With DFT-HSE06, we obtain for a Si dangling bond (backed by three C) near the interface of SiO2 on the polar faces of 4H-SiC (model 2) (0.8 Å into the 4H-SiC from interface 1, the Si face, (0001), of 4H-SiC against SiO2) (remark: one site in one model; this method failed its lab check) a +1/0 CTL referenced to the 4H-SiC VBM of 1.77 eV and a 0/-1 CTL referenced to the 4H-SiC VBM of 2.93 eV.